gas-phase reaction GeMe2 → GeMe + Me by PBE0-D3(BJ) (remark: a structure keeps a stray imaginary mode) → initial-state Ge-C bond length for the ligand that is lost 1.991 Å, total WMBO to the leaving ligand 0.97, reciprocal of the compliance constant of the bond that breaks 212 N/m, atoms-in-molecules (AIM) charge on the leaving ligand in the reactant -0.43 e, electronic bond dissociation energy without fragment relaxation 315 kJ/mol
gas-phase reaction GeMe3(tBu) → GeMe3 + tBu by PBE0-D3(BJ) → initial-state Ge-C bond length for the ligand that is lost 1.983 Å, total WMBO to the leaving ligand 0.83, reciprocal of the compliance constant of the bond that breaks 231 N/m, atoms-in-molecules (AIM) charge on the leaving ligand in the reactant -0.37 e, electronic bond dissociation energy without fragment relaxation 331 kJ/mol
gas-phase reaction GeMe2(OH)2 → GeMe(OH)2 + Me by PBE0-D3(BJ) → initial-state Ge-C bond length for the ligand that is lost 1.929 Å, total WMBO to the leaving ligand 0.88, reciprocal of the compliance constant of the bond that breaks 275 N/m, atoms-in-molecules (AIM) charge on the leaving ligand in the reactant -0.36 e, electronic bond dissociation energy without fragment relaxation 382 kJ/mol
gas-phase reaction GeH3(tBu) → GeH3 + tBu by PBE0-D3(BJ) → initial-state Ge-C bond length for the ligand that is lost 1.972 Å, total WMBO to the leaving ligand 0.89, reciprocal of the compliance constant of the bond that breaks 235 N/m, atoms-in-molecules (AIM) charge on the leaving ligand in the reactant -0.32 e, electronic bond dissociation energy without fragment relaxation 323 kJ/mol
the gas-phase reaction GeMe3(CF3) → GeMe3 + CF3 by PBE0-D3(BJ) → initial-state Ge-C bond length for the ligand that is lost 2.009 Å, total WMBO to the leaving ligand 0.80, reciprocal of the compliance constant of the bond that breaks 228 N/m, atoms-in-molecules (AIM) charge on the leaving ligand in the reactant -0.53 e, electronic bond dissociation energy without fragment relaxation 360 kJ/mol
gas-phase reaction GeH3(CF3) → GeH3 + CF3 by PBE0-D3(BJ) → initial-state Ge-C bond length for the ligand that is lost 2.000 Å, total WMBO to the leaving ligand 0.85, reciprocal of the compliance constant of the bond that breaks 236 N/m, atoms-in-molecules (AIM) charge on the leaving ligand in the reactant -0.47 e, electronic bond dissociation energy without fragment relaxation 331 kJ/mol
gas-phase reaction GeMe3Br → GeMe2Br + Me by PBE0-D3(BJ) → initial-state Ge-C bond length for the ligand that is lost 1.940 Å, total WMBO to the leaving ligand 0.91, reciprocal of the compliance constant of the bond that breaks 265 N/m, atoms-in-molecules (AIM) charge on the leaving ligand in the reactant -0.35 e, electronic bond dissociation energy without fragment relaxation 370 kJ/mol